First-principles data

r²SCAN+D3(BJ) run on AgNO2 (Imm2), sheet, 1 layer finished: calculated energy band gap = 1.40 eV